Computed values

Crystal, Symmetry, Case, Theory, Result
AgIn4AlSe8, P2, -, r2SCAN+rVV10, crystal density 5.29 g cm⁻³; decomposition energy ΔEd (compound minus competing phases) 10 meV/atom; atomization energy per atom 3.46 eV per atom
ZnBa₂As₂, Ibam, (120) facet, DFT (r2SCAN), γ_surf 0.51 J m-2
Sn₈Pd₄₀NbY₇, I4/mmm, -, DFT (r2SCAN), crystal density 9.85 g cm⁻³; decomposition energy ΔEd (compound minus competing phases) 18 meV/atom; atomization energy per atom 4.71 eV per atom; Fermi-level density of states 0.20 per eV per atom
VLiO₃, P2₁/c, -, r2SCAN+rVV10, bulk modulus 49 GPa
Zr2CoCuGe2, Pmc21, -, r2SCAN+rVV10, mean atomic volume 15.8 A^3/atom
Er2Rh3Ge, R-3m, -, DFT (r2SCAN), crystal density 11.49 g cm⁻³; decomposition energy ΔEd (compound minus competing phases) -12 meV/atom; Fermi-level density of states 0.52 per eV per atom
AlGa₂N₃, Cmc2₁, -, hybrid DFT (HSE06), E_f -0.88 eV per atom
Ca8Mo15O32Se, P1, -, r2SCAN+U, mean atomic volume 13.5 A^3/atom
Y₄AsTe₃, Cmmm, -, DFT (r2SCAN), "surface energy of the most stable facet and termination 0.32 J m-2; Φ (lowest-energy face, lowest-energy termination) 2.91 eV"
Bi4GeSe7, P-3m1, -, r2SCAN+rVV10, rigidity modulus 23 GPa; Young's modulus E 56 GPa
Ru₅FeSr₁₈Na₆O₃₆, P3̄, -, DFT (r2SCAN), crystal density 5.16 g cm⁻³; decomposition energy ΔEd (compound minus competing phases) 0 meV/atom; atomization energy per atom 5.11 eV per atom
TaInBa₄O₈, Cmmm, -, DFT (r2SCAN), mean atomic volume 16.6 A^3/atom
CeTe₂I₂, C2/m, -, r2SCAN+rVV10, bulk modulus 9 GPa
GaAu₆Cu₂, P4₂/mnm, (101) facet, DFT (r2SCAN), γ_surf 0.92 J m-2
Fe₂Ge₃O₈, C2/m, -, hybrid DFT (HSE06), mean atomic volume 10.6 A^3/atom
Y₃H₂, P6₃/mmc, -, r2SCAN+rVV10, E_f -0.47 eV per atom
Ga7Te10, R32, interstitial Mg, the study of a defect in DD-RSH-CAM (with r2SCAN+rVV10's lattice and size correction), DD-RSH-CAM donor ionization energy 0.93 eV; DD-RSH-CAM energy separation between the deepest defect level and the nearer of the VBM and CBM 0.82 eV
AlAgS₂, P3m1, -, "r2SCAN, averaged at 300 K, over all directions", avg. mh* 0.93 m₀
GaInAsP, R3m, -, r2SCAN+rVV10, E_f -0.35 eV per atom
Ni3Sn2Sb, Cmcm, -, DFT (r2SCAN), crystal density 8.71 g cm⁻³; decomposition energy ΔEd (compound minus competing phases) -3 meV/atom; atomization energy per atom 4.05 eV per atom; Fermi-level density of states 0.47 per eV per atom
Mn₁₂Nd, I4̄m2, -, DFT (r2SCAN), E_f -0.01 eV per atom
HfZr3, P63/mmc, (10-12) surface, DFT (r2SCAN), γ_surf 1.92 J m-2
SbP₃O₉, Cc, -, hybrid DFT (HSE06), theoretical bandgap 6.05 eV
Al₄In₂O₉, P3̄c1, -, DFT (r2SCAN), bulk modulus 224 GPa